DFT results

* C in Fd-3m, Re on C's site, charge -1, no free-carrier scattering, 1e20 defects/cm³: r2SCAN + T-matrix and Boltzmann transport (remark: this method missed its lab check on dopants that give free carriers) lattice thermal conductivity at 300 K (with only the defect's mass change) 494 W/(m K), lattice thermal conductivity at 300 K (with only the defect's force-constant change) 904 W/(m K)
* cubic boron arsenide in F4̄3m, interstitial H (Hᵢ), charge-neutral paramagnetic centers with 1 unpaired electron, N_def = 1×10^20 cm^-3: PBEsol (partly with r2SCAN force constants) + T-matrix and Boltzmann transport (remark: the same calculation in r2SCAN missed its lab check; leaves out scattering by the defect's spin or reorientation; from a small supercell, whose images affect the defect strongly; rough, as an atom is too loosely held to be harmonic) lattice thermal conductivity at 300 K (free paths limited by boundaries to 20 nm) 19.6 W/(m K), lattice thermal conductivity at 300 K (free paths limited by boundaries to 100 nm) 56.6 W/(m K), lattice thermal conductivity at 300 K (free paths limited by boundaries to 1000 nm) 120 W/(m K)
* 3C-silicon carbide, Ti replacing C (TiC), relaxed off-site Ti, interstitial–vacancy-like configuration, defect charge +2, excluding scattering by free electrons and holes: HSE06 (partly with r2SCAN force constants) + T-matrix and Boltzmann transport (remark: the same calculation in r2SCAN missed its lab check on dopants that give free carriers; the defect's scattering is probably a little low; may not be converged in the phonon mesh; from a small supercell, whose images affect the defect strongly) lattice thermal conductivity at 300 K (1e17 defects/cm³) 538 W/(m K), lattice thermal conductivity at 300 K (1e18 defects/cm³) 514 W/(m K), lattice thermal conductivity at 300 K (1e19 defects/cm³) 388 W/(m K), lattice thermal conductivity at 300 K (1e20 defects/cm³) 195 W/(m K)
* alpha-Al2O3 in R-3c, P on O's site, charge -1, no free-carrier scattering, 1e20 defects/cm³, averaged over directions: HSE06 (partly with r2SCAN force constants) + T-matrix and Boltzmann transport (remark: the same calculation in r2SCAN missed its lab check on dopants that give free carriers) lattice thermal conductivity at 300 K (with only the defect's mass change) 36.4 W/(m K)
* indium gallium zinc oxide in R3m, B replacing Ga (BGa), direction-averaged, ordered cell, neutral charge state, n_def = 1×10^20 cm^-3: PBEsol (partly with r2SCAN force constants) + T-matrix and Boltzmann transport (remark: the same calculation in r2SCAN missed its lab check; the real, disordered material conducts heat much less well) lattice thermal conductivity at 300 K (free paths limited by boundaries to 20 nm) 4.56 W/(m K), lattice thermal conductivity at 300 K (free paths limited by boundaries to 100 nm) 7.76 W/(m K), lattice thermal conductivity at 300 K (free paths limited by boundaries to 1000 nm) 13.3 W/(m K)
* wurtzite AlN in P63mc, Li on Al's site, charge -2, no free-carrier scattering, 1e20 defects/cm³, averaged over directions: HSE06 (partly with r2SCAN force constants) + T-matrix and Boltzmann transport (remark: the same calculation in r2SCAN missed its lab check on dopants that give free carriers; the defect's scattering is probably a little low) lattice thermal conductivity at 300 K (free paths limited by boundaries to 20 nm) 30.7 W/(m K), lattice thermal conductivity at 300 K (free paths limited by boundaries to 100 nm) 71.1 W/(m K), lattice thermal conductivity at 300 K (free paths limited by boundaries to 1000 nm) 138 W/(m K)
* zinc-blende BP in F-43m, F on P's site, charge +1, 1 unpaired electron, F relaxed off the site, no free-carrier scattering: r2SCAN + T-matrix and Boltzmann transport (remark: this method missed its lab check on dopants that give free carriers; leaves out scattering by the defect's spin or reorientation) lattice thermal conductivity at 300 K (1e17 defects/cm³) 468 W/(m K), lattice thermal conductivity at 300 K (1e18 defects/cm³) 437 W/(m K), lattice thermal conductivity at 300 K (1e19 defects/cm³) 313 W/(m K), lattice thermal conductivity at 300 K (1e20 defects/cm³) 130 W/(m K)
* α-gallium(III) oxide, Hf replacing Ga (HfGa), defect charge +1, concentration 1e20 cm⁻³, carrier-phonon scattering not included: PBEsol (partly with r2SCAN force constants) + T-matrix and Boltzmann transport (remark: the same calculation in r2SCAN missed its lab check on dopants that give free carriers; the defect's scattering is probably a little low) lattice thermal conductivity at 300 K (perpendicular to c) 12.7 W/(m K), lattice thermal conductivity at 300 K (along c) 13.2 W/(m K)